orthorhombic TiSiO4 (space group Cmmm), biaxial ε∥ = -1%, (001) plane / DFT-PBEsol / strain energy: 2.909 meV/atom / average in-plane stress (tensile positive): -4.728 GPa
hexagonal NaMgP (sodium magnesium phosphide) (space group P63mc), biaxial ε∥ = +2.25%, (0001) plane / DFT (LDA) / strain energy: 8.855 meV/atom / average in-plane stress (tensile positive): 2.724 GPa
rutile SnO2 (space group P42/mnm), +2% biaxial strain in the (110) plane / DFT-PBEsol / strain energy: 14.26 meV/atom / average in-plane stress (tensile positive): 9.290 GPa
monoclinic Ga2Al2NP3 (space group Pm), sheared by +3% between the [010] and [001] axes / DFT-PBE / strain energy: 2.380 meV/atom / shear stress σs: 1.418 GPa
WGeO4 (space group Pnna), +0.5% biaxial strain in the (010) plane / PET-OMAD-S (machine-learned potential) / strain energy: 0.389 meV/atom / average in-plane stress (tensile positive): 0.936 GPa
orthorhombic GeSi3O8 (space group Cmmm), sheared by +1.12% between the [010] and [001] axes / DFT-PBEsol / strain energy: 0.615 meV/atom / shear stress σs: 2.141 GPa
trigonal CSi3 (space group P3m1), biaxial ε∥ = -1.2%, (0001) plane / MACE-MPA-0 (machine-learned potential) (remark: doubtful: it relaxed to a cell whose proportions differ from the given one's by over 8%) / strain energy: 0.698 meV/atom / average in-plane stress (tensile positive): -0.581 GPa
rhombohedral MgAg4Cd2Sn intermetallic (space group R-3m), uniaxial strain ∥ [0001]: -1% / MACE-MPA-0 (machine-learned potential) / strain energy: 0.414 meV/atom / uniaxial stress (+ tensile, − compressive): -0.679 GPa